1. Al4PNSb2 (P-4m2): r2SCAN meta-GGA lowest optical phonon frequency at Γ (imaginary shown as negative) 60.72 cm^-1
2. HfNbRuZn (I4/mmm): HSE06 hybrid DFT lowest optical phonon frequency at Γ (imaginary shown as negative) 99.22 cm^-1
3. Ga₃P₂As (I4̄m2, no. 119), (001) in-plane biaxial strain of -3%: GGA-PBEsol lowest optical phonon frequency at Γ (imaginary shown as negative) 75.62 cm^-1
4. ordered WSi₀.₇₅Ge₁.₂₅ (Imm2, no. 44), pressurized to 15 GPa: GGA-PBEsol lowest optical phonon frequency at Γ (imaginary shown as negative) 130.6 cm^-1
5. ordered Zn₀.₂₅Cd₀.₇₅Te₀.₇₅Se₀.₂₅ (R3m, no. 160): r2SCAN meta-GGA lowest optical phonon frequency at Γ (imaginary shown as negative) 37.31 cm^-1
6. Au₂V (I4/mmm, no. 139): PET-OMat-S (machine-learned potential) (remark: not the ground state) lowest optical phonon frequency at Γ (imaginary shown as negative) 114.6 cm^-1
7. ordered MgSe₀.₅Te₀.₅ (P4/mmm, no. 123), +2.25% [100]/[001] shear strain: r2SCAN meta-GGA lowest optical phonon frequency at Γ (imaginary shown as negative) 31.11 cm^-1
8. NaCaAt3 (P63/mmc): r2SCAN+D3(BJ)-ATM lowest optical phonon frequency at Γ (imaginary shown as negative) -75.83 cm^-1, orientationally averaged electronic relative permittivity εr,∞ 3.659, zero-frequency electronic refractive index (directional average) 1.913, extraordinary minus ordinary refractive index -0.018
9. Ca₄OS₃ (Pmn2₁, no. 31), +1.2% [100]/[010] shear strain: r2SCAN meta-GGA lowest optical phonon frequency at Γ (imaginary shown as negative) 44.21 cm^-1
10. cesium silver indium chloride double perovskite: GGA-PBEsol lowest optical phonon frequency at Γ (imaginary shown as negative) 35.83 cm^-1
11. Al₂Mg₂Te₄Se (P3̄m1, no. 164), uniaxially strained by +1% along [11̄00], zero transverse strain: PET-OMAD-S+D3(BJ) (machine-learned potential) lowest optical phonon frequency at Γ (imaginary shown as negative) 31.00 cm^-1
12. ThNBr (P4/nmm), -0.5% biaxial strain in the (001) plane: PET-OMat-S (machine-learned potential) (remark: doubtful: it relaxed to a cell whose proportions differ from the given one's by over 8%) lowest optical phonon frequency at Γ (imaginary shown as negative) 60.84 cm^-1